Computed values

[DFT (r2SCAN)] Fe8Co2Pd4CuNi (I4/mmm): net magnetic moment μ = 1.79 Bohr magnetons per atom
[hybrid DFT (HSE06)] tetragonal MoO2, (1 0 1) surface plane, t_film = 5.2 Å: net magnetic moment μ = 0.00 Bohr magnetons per atom